compound & symmetry & system & functional & remark & result \\
\hline
hexagonal Ru & P6₃/mmc, #194 & [21̄1̄0] compression with full transverse and shear relaxation & r²SCAN & - & volume change (at 12% compressive strain) -5.8 % \\
hexagonal TaN & P6̄m2, #187 & WC-type, (0001)[11̄00] shear, other stress components relaxed & r²SCAN & - & volume change (at 1.4% shear strain) 0.0 %; volume change (at 3.5% shear strain) 0.1 %; volume change (at 7% shear strain) 0.4 %; volume change (at 10.5% shear strain) 0.9 %; volume change (at 14% shear strain) 1.6 %; volume change (at 15.9% shear strain) 2.1 % \\
Si & Fd3̄m, #227 & ordered alloy formed by replacing 1 out of every 16 Si atoms with Pb, charge-neutral Si₁₅Pb cell with F4̄3m symmetry, sheared on the (111) plane in the [112̄] direction, remaining stresses relaxed to zero & r²SCAN & - & volume change (at 21% shear strain) -1.7 %; volume change (at 24.5% shear strain) -2.4 %; volume change (at 28% shear strain) -3.0 %; volume change (at 31.5% shear strain) -3.8 %; volume change (at 35% shear strain) -4.8 %; volume change (at 38.5% shear strain) -5.7 % \\
cubic NiAl & Pm3̄m, #221 & stretched along [100], otherwise unconstrained & r²SCAN & past the first instability in r2SCAN & volume change (at 55% tensile strain) 21.8 %; volume change (at 57.5% tensile strain) 23.5 %; volume change (at 60% tensile strain) 25.2 %; volume change (at 62.5% tensile strain) 26.9 %; volume change (at 65% tensile strain) 28.6 %; volume change (at 67.5% tensile strain) 30.3 % \\
AlN & P63mc & ordered alloy with As on 1 of 8 N sites, wurtzite structure, neutral Al8N7As cell of symmetry P3m1, in tension along [0001], other stresses relaxed & r²SCAN & - & volume change (at 11.2% tensile strain) 7.9 %; volume change (at 11.9% tensile strain) 8.5 % \\
cubic RuAl & Pm3̄m, #221 & relaxed [111] tensile loading at a fixed hydrostatic pressure of −2 GPa, stress and strain measured from equilibrium at that pressure & r²SCAN & run without spin, though a magnetic state lies lower at the highest stress & volume change (at 1% tensile strain) 0.5 %; volume change (at 2.5% tensile strain) 1.2 %; volume change (at 5% tensile strain) 2.5 %; volume change (at 7.5% tensile strain) 3.7 %; volume change (at 10% tensile strain) 4.8 %; volume change (at 12.5% tensile strain) 5.9 % \\
cubic SiC & F4̄3m, #216 & under (111)[1̄1̄2] shear, all other stress components relaxed & r²SCAN & - & volume change (at 1.4% shear strain) 0.0 %; volume change (at 3.5% shear strain) 0.0 %; volume change (at 7% shear strain) -0.1 %; volume change (at 10.5% shear strain) -0.1 %; volume change (at 14% shear strain) -0.1 %; volume change (at 17.5% shear strain) -0.1 % \\
Ge & Fd-3m & in tension along [211], other stresses relaxed & r²SCAN & - & volume change (at 15% tensile strain) 10.2 %; volume change (at 17.5% tensile strain) 11.8 %; volume change (at 20% tensile strain) 13.3 %; volume change (at 22.5% tensile strain) 14.6 % \\